Computed values

formula, case, method, remark, shortest bond length O-Hf [Å], longest bond length O-Hf [Å], bond length O-Hf (to the adsorbate) [Å]
"bare, unpassivated (001) surface of the monoclinic polymorph of HfO₂", "surface O atom (bonded to 2 Hf, and to Hf of the adsorbate; 0.2 Å above the adsorbate-free surface's top heavy atom) beside intact adsorbed HfCl4, surface concentration Γ = 0.95 nm⁻²", r²SCAN+rVV10, "the surface is metastable, as it has a lower form; partly dissociated, with a bond stretched by over 18%; a bond of the surface opens", 2.07, 2.13, 1.98